Calculated properties

* (100) ordered Zr0.5Ti0.5GeSi surface (C2), 10.9 Å film: DFT-LDA density of states within about 0.2 eV of the Fermi level 0.494 states/eV per atom